When an H atom (of a hydroxyl; nearest O at 0.964 and 2.29 Å; its O has Ga at 2.06 Å (which has 5 O), Zn at 2.14 Å (5 O), In at 2.17 Å (6 O)) at interstitial H (charge +1; as a hydroxyl; nearest metals Ga at 2.3 Å, In at 2.5 Å, Ga at 2.5 Å, Zn at 2.6 Å and Ga at 2.7 Å) in a-InGaZnO₄ cooled at a rate of 270 × 10¹² K/s is calculated with HSE06 on r2SCAN geometries (remark: such values missed their lab check, which had only other elements; a learned potential made the glass), the ²H quadrupole coupling constant C_Q is 0.309 MHz and the quadrupolar asymmetry parameter η_Q is 0.05.